When SiHF3* → SiF3* + H* on Co/Si-terminated CoSi(100) is calculated with optB88-vdW//rev-vdW-DF2 (remark: not checked against measurements), the reaction energy (each species adsorbed separately) is -0.06 eV.
We ran rev-vdW-DF2 on CHCC(O)CHC adsorbed on Ir(211) and found that its shortest bond from adsorbate C to surface Ir is 1.94 Å, its longest C-C bond length within the adsorbate is 1.51 Å, its longest C-H bond length within the adsorbate is 1.10 Å and its C-O bond length within the adsorbate is 1.22 Å.
We ran r²SCAN on PBEsol geometries on randomly located rhodium vacancy defects (V_Rh) in RhSi (space group Pnma) (defect-to-lattice-site ratio 6.0:100, corresponding to 12% of the rhodium positions) and found that its rough share of the projected density of states at the Fermi level (on Si) is 13 % and its rough share of the projected density of states at the Fermi level (on Rh) is 87 %.
We ran transition-state theory on r²SCAN+rVV10 (no better than guessing on published processes) on the initial uptake of Si2H6 with no inhibitor on bare Si(100), with buckled dimers (p(2×2)) versus dried amorphous SiO2, with strained, exposed Si and 1.4 free OH per nm² (precursor pressure of 10 Pa) (remark: this method missed its lab check on sticking probabilities; first steps on ideal surfaces, not a film's selectivity; one patch of a glass that a learned potential made; the slab has a lower form; this approach missed its lab check on selectivity; uptake on dried SiO2 may be too low) and found that its log10 of the uptake rate on bare Si over that on dried SiO2 (400 °C) is 4.4.
When a single gas-phase pair of neutral S and Re atoms (lowest electronic state found, relative to the separated-atom limit) is calculated with scalar-relativistic MP2 (remark: not checked against measurements; lacks spin-orbit coupling, which matters here), the interaction energy (1.6 Å apart) is 2.415 eV, the interaction energy (1.8 Å apart) is -2.234 eV and the interaction energy (2 Å apart) is -3.535 eV.
We ran HSE06 on r²SCAN+rVV10 geometries on manganese-doped ZrO2, monoclinic P21/c polymorph, 3.12% cation-site substitution, 1.56% of O sites vacant as compensation (fully relaxed, single Zr31MnO63 SQS) (remark: not checked against measurements) and found that its highest filled level relative to the polar Pca21 phase's (aligned at the anions) is 0.20 eV and its lowest empty level relative to the polar Pca21 phase's (aligned at the anions) is -0.03 eV.
We ran rev-vdW-DF2 on HCHO on unpassivated CoSi2(111), Si-Co-Si trilayer-terminated (molecular adsorbate, areal density 0.91 nm⁻²) and found that its shortest bond from adsorbate O to surface Si is 1.76 Å.
When the reaction HfCp(NMe2)3 → C11H22HfN3* + H* (by C-H scission; HfCp(NMe2)3 = (cyclopentadienyl)tris(dimethylamido)hafnium) at a full inhibitor layer of benzenethiol (bound by PhSH → C6H5S* + ½ H2; 5.4 per nm²) on clean (111) facet of Cu (surface cell area 1.48 nm², p = 10 Pa) is calculated with transition-state theory on rev-vdW-DF2//r²SCAN+rVV10 (remark: not checked against measurements; a surface atom is drawn up, over an unknown barrier; from a constrained structure, not a true saddle; its electronic state is in doubt; with estimated vibrations), the log10 of the rate constant of the reaction from the adsorbed state in s⁻¹ (250 °C) is -20.1.
When Cl on O's site in amorphous In-Zn oxide (In:Zn = 1:2) (at an O site originally bonded to Zn at 1.88 Å, In at 2.03 Å, In at 2.05 Å) is calculated with HSE06 (relaxed in HSE06) (remark: a learned potential made the glass; not checked against measurements; one site in one model; includes a lasting rearrangement of the glass), the reaction energy of filling the O vacancy (negative if favourable) (from ½Cl2, charge 0 when empty and +1 when filled, Fermi level at the conduction band minimum) is -1.24 eV and the reaction energy of filling the O vacancy (negative if favourable) (from ½Cl2, charge +2 when empty and +1 when filled, Fermi level at the conduction band minimum) is -2.38 eV.
We ran HSE06 ΔSCF on r²SCAN+rVV10 geometries on a C atom (in a molecule with no bond to the surface; bonded to 3 H and C) of intact adsorbed BuOH on amorphous SiO2 surface with OH at an areal density of 4.1 nm⁻² (surface coverage 0.69 nm⁻²) (remark: not checked against measurements; one small patch, and a learned potential made the glass; the surface is metastable, as it has a lower form) and found that its core-level C 1s binding-energy shift (relative to C bonded to 3 H and C in gaseous BuOH) is -0.99 eV.
We ran rev-vdW-DF2//r²SCAN+rVV10 on the reaction Mo(CO)6 → Mo(CO)5* + CO at a full inhibitor layer of benzenethiol (bound by PhSH + OH* → C6H5S* + H2O; 2.7 per nm²) on a-Al2O3 slab with 7.2 surface OH per nm² (slab cell with a surface area of 1.11 nm²) (remark: not checked against measurements; an unconfirmed saddle; one patch of a glass that a learned potential made; the slab has a lower form) and found that its transition-state energy (relative to the separated reactants) is 1.94 eV and its activation barrier (from the adsorbed state) is 2.69 eV.
When the reaction Ru(tmm)(CO)3 → Ru(tmm)(CO)2* + CO* (Ru(tmm)(CO)3 = tricarbonyl(trimethylenemethane)ruthenium) at a full inhibitor layer of pyridine (bound by pyridine → C5H4N* + ½ H2; 4.5 per nm²), less one molecule per cell, on clean TiN(100) (surface cell area 1.78 nm², p = 10 Pa) is calculated with transition-state theory on optB88-vdW//r²SCAN+rVV10 (remark: not checked against measurements; with estimated vibrations), the Arrhenius activation energy of the reaction from the adsorbed state (250 °C) is 1.73 eV, the log10 of the rate constant of the reaction from the adsorbed state in s⁻¹ (250 °C) is -5.4, the log10 of the reverse rate constant in s⁻¹ (250 °C) is 1.1 and the log10 of the forward rate per site in s⁻¹, ignoring the reverse reaction (250 °C) is -14.1.
When antipolar orthorhombic (Pbca) Hf0.25Zr0.75O2 with uncompensated vacancies on 1.56% of the O sites (stress-free, one quasi-random Zr24Hf8O63 cell) is calculated with r²SCAN+rVV10, the effective coordination number of Hf is 6.9, the mean bond length of Hf is 2.136 Å, the effective coordination number of Zr is 6.7, the mean bond length of Zr is 2.147 Å, the effective coordination number of O is 3.4 and the mean bond length of O is 2.142 Å.
We ran r²SCAN+rVV10 on a neutral As atom on Ge's site in H-covered Ge(001)-2×1 (1.28 nm² cell) and found that its mean length of the As atom's bonds to the host (in the top atomic layer) is 2.49 Å, its mean length of the As atom's bonds to the host (in the second atomic layer) is 2.50 Å, its mean length of the As atom's bonds to the host (in the third atomic layer (between the dimer rows)) is 2.53 Å, its mean length of the As atom's bonds to the host (in the third atomic layer (under a dimer row)) is 2.47 Å, its mean length of the As atom's bonds to the host (in the fourth atomic layer (between the dimer rows)) is 2.52 Å and its mean length of the As atom's bonds to the host (in the fourth atomic layer (under a dimer row)) is 2.47 Å.
When a potassium substitutional on gallium in GaN (lowest-energy configuration for each charge state) is calculated with DD-r²SCAN (remark: the spin is unsure; not checked against measurements), the relaxation volume (charge 0) is 15.1 Å³, the slope of the formation energy with tensile biaxial strain in the (001) plane (charge 0) is -312 meV/%, the slope of the formation energy with tensile strain under uniaxial stress along [100] (charge 0, minimum over orientations) is -112 meV/% and the slope of the formation energy with tensile strain under uniaxial stress along [100] (charge 0, maximum over orientations) is -102 meV/%.
We ran RPBE on an N dangling bond (backed by two Si) near the interface of Si3N4 on the polar faces of Al0.25Ga0.75N (1.8 Å into the amorphous Si3N4 from interface 2, the N face, (000-1), of Al0.25Ga0.75N against Si3N4, total charge 0, reaction: among the atoms of N• + H2, a step that breaks N-H and N-H and forms N-Si, N-H and Si-H) (remark: one path at one site in one model; the products have a lower arrangement; not checked against measurements) and found that its reaction energy (final less initial state) is 1.63 eV.